r2SCAN on HSE06 geometries run on h-BN (space group P63/mmc), Mg–B defect pair (Mg_B–B_N), at the measured lattice, charge +2, spin 1/2, about Cs symmetry, nucleus: B with 3 N at 1.44 to 1.47 Å, 2.66 Å from the atom with the most spin, mean of 2 alike finished: quadrupole coupling eQVzz/h of ¹¹B = 3.76 MHz, net spin on the atom (in its Voronoi cell) = 0.004 electrons